Q: What does HSE06 give for Ti6ZnBi [Pm-3]?
A: The density of states N(E) averaged over approximately EF ± 0.4 eV is 1.042 states/eV per atom.

Task: estimate the HSE06 result for Ta_Nb (site 1 of 3) in Nb5Ru [C2/m] (1 in 20).
Answer: density of states N(E) averaged over approximately EF ± 0.4 eV 0.675 states/eV per atom

Task: estimate the HSE06 result for Cu3Si [C2/m].
Answer: density of states N(E) averaged over approximately EF ± 0.4 eV 0.240 states/eV per atom

Q: What does rVV10 give for 1T-PdSe2 [P-3m1]?
A: The density of states N(E) averaged over approximately EF ± 0.4 eV is 0.435 states/eV per atom.

Q: What does HSE06 give for a neutral Ba vacancy (site 1 of 3) in Ba5Ga2Sb [Fmmm] (32-atom cell)?
A: The density of states N(E) averaged over approximately EF ± 0.4 eV is 0.775 states/eV per atom.

Q: What does HSE06 give for Au5Ag4In6 [Cm]?
A: The density of states N(E) averaged over approximately EF ± 0.4 eV is 0.318 states/eV per atom.

Task: estimate the r2SCAN result for Fe_Co in CoCrP2 [P21/m] (12.5% Fe).
Answer: density of states N(E) averaged over approximately EF ± 0.4 eV 0.650 states/eV per atom

Q: What does HSE06 give for Va_In^{0} (14-fold site) in Mg2Pd4In3 [P-3m1] (36-atom cell)?
A: The density of states N(E) averaged over approximately EF ± 0.4 eV is 0.304 states/eV per atom.

Q: What does BEEF-vdW give for Va_C^{0} (next to 6 Hf) in Hf3VC4 [Pm-3m] (32-atom cell)?
A: The density of states N(E) averaged over approximately EF ± 0.4 eV is 0.418 states/eV per atom.

Task: estimate the vdW-DF3-opt1 result for RhPt4Pd7 [P-3m1].
Answer: density of states N(E) averaged over approximately EF ± 0.4 eV 1.666 states/eV per atom

Task: estimate the r²SCAN+D3(BJ) result for H substituting for N (site 2 of 3) in Nb4VN5 [P-6m2] (1 in 20).
Answer: density of states N(E) averaged over approximately EF ± 0.4 eV 0.233 states/eV per atom

Q: What does r2SCAN give for ordered Mg0.75Zn0.25La [P4/mmm]?
A: The density of states N(E) averaged over approximately EF ± 0.4 eV is 0.958 states/eV per atom.